First-principles data

We ran LAK + defect scattering theory on the P(Si) defect in ZrSi2 (zirconium disilicide) (#63) (Si 4c site with nearest-neighbor Si at 2.39 Å) (remark: not checked against measurements) and found that its residual resistivity in the dilute limit (averaged over directions) is 3.97 μΩ cm per at.%.
When Sc substituting for Hf at the 180° domain wall on (010) in ferroelectric orthorhombic (Pca2_1) HfO2 (locally Pbca wall with tetragonal-mode reversal but no polar-layer shift, one q = -1 defect per 53 Å² of wall, located at (0, 0, 0) in the non-polar parent cell) is calculated with HSE06 on r2SCAN+rVV10 geometries (remark: not checked against measurements; uncorrected for its images' field, which can attract the wall), the binding energy to the wall (positive if they attract) is 0.021 eV and the size of its energy difference between the two domains is 0.000 eV.
We ran scalar-relativistic r2SCAN on an isolated pair of neutral Si and S atoms (lowest electronic state found, relative to the separate atoms) (remark: not checked against measurements) and found that its interaction energy (1.5 Å apart) is -0.310 eV and its interaction energy (1.6 Å apart) is -3.326 eV.
When Se(SiMe3)2 adsorbed on α-cristobalite SiO2(101) with 4.9 single silanols per nm² (adsorbed without dissociation, 0.61/nm²) is calculated with ωB97M-V//r2SCAN+rVV10 (remark: the same calculation in r2SCAN+rVV10 missed its lab check), the adsorption energy (negative if bound) is -0.84 eV.
When the reaction B2H6(g) → BH3* + BH3(g) (dissociative adsorption) at the two atoms of one dimer (bare Ge and bare Ge) on otherwise H-covered Si(001)-2×1, with its top two layers of Ge (2.36 nm² surface cell) is calculated with r2SCAN+rVV10 (remark: not checked against measurements), the adsorption energy before reaction (negative if bound) is -0.34 eV and the reaction energy (from the separated reactants to the separated products) is 0.63 eV.
When a V(O)-V(O) pair in periclase (magnesium oxide) (minimum-energy configuration at every charge state) is calculated with hybrid DFT (HSE06) (remark: not checked against measurements), the relaxation volume (charge 0) is 4.1 Å³, the slope of the formation energy with tensile biaxial strain in the (001) plane (charge 0, minimum over orientations) is -60 meV/%, the slope of the formation energy with tensile biaxial strain in the (001) plane (charge 0, maximum over orientations) is -55 meV/%, the slope of the formation energy with tensile strain under uniaxial stress along [110] (charge 0, minimum over orientations) is -29 meV/% and the slope of the formation energy with tensile strain under uniaxial stress along [110] (charge 0, maximum over orientations) is -26 meV/%.
We ran hybrid DFT (HSE06) on the Cr(Al) defect in α-alumina (#167) (net magnetization 3 μB (q = 0), 4 μB (q = -1)) (remark: from an extrapolated curve; such barriers missed their lab check, and real ones can be far lower) and found that its classical capture barrier from the configuration-coordinate curves (electron capture at charge 0) is 0.04 eV.
When polar orthorhombic (Pca21) ZrO2 with Ti on 6.25% of the cation sites ((111) thin film, in-plane biaxial strain +2%, one Zr30Ti2O64 quasirandom supercell, homogeneous ferroelectric switching with the path passing through the tetragonal polymorph) is calculated with r2SCAN+rVV10, the mean travel of the anions relative to the cations is 0.491 Å and the effective charge of an anion over its travel is -1.95 e.